DFT results

Ca₆Sn₂NH (Fm-3m, no. 225), temperature: 600, doping: 19
functional: r2SCAN with spin-orbit coupling
conductivity effective mass m*c for 10¹⁹ cm⁻³ n-type doping at 600 K: 0.26 m_e
doping-optimized n-type power factor at 600 K for a 10 fs scattering time: 12.9 μW/(cm K²)
n-type PF_max (best axis, 600 K, τ = 10 fs): 12.9 μW/(cm K²)
conductivity mass of holes (p = 10¹⁹ cm⁻³, T = 600 K): 0.48 m_e
power factor S²σ at optimal hole doping at 600 K for a relaxation time of 10 fs: 39.9 μW/(cm K²)
peak thermoelectric power factor (PF) for holes along the most favourable axis at 600 K with a constant relaxation time of 10 fs: 39.9 μW/(cm K²)